DFT results

Task: estimate the r²SCAN+rVV10 result for one Cl atom on free-standing graphene with one N_4V_2 centre (a divacancy whose 4 rim atoms are N) (remark: a lower site may be missing; the atom probably desorbs more easily than it passes).
Answer: ZPVE correction to the penetration barrier from the adsorption site 0.02 eV